Calculations on monoclinic Mo5O14Cl2 (space group No. 8) with r2SCAN+rVV10 yield a formation energy of -1.96 eV per atom.
Calculations on orthorhombic BiGeS4 (space group No. 18) with r2SCAN+rVV10 yield a formation energy of -0.36 eV per atom.
With r²SCAN, we obtain for trigonal Ni2CoFeGe2 (space group No. 164) a formation energy of -0.14 eV per atom.
With r²SCAN, we obtain for MgCuZn3 (space group R-3m) a formation energy of -0.09 eV per atom.
Calculations on tetragonal VLa6N (space group No. 107) with r²SCAN yield a formation energy of -0.29 eV per atom.
Calculations on monoclinic Ni3BaSe4 (space group No. 12) with r²SCAN yield a formation energy of -0.76 eV per atom.
With r2SCANh, we obtain for LiGaTe2 (space group I-42d) a formation energy of -0.71 eV per atom.
Calculations on tetragonal RuB4 (space group No. 137) with r²SCAN yield a formation energy of -0.01 eV per atom.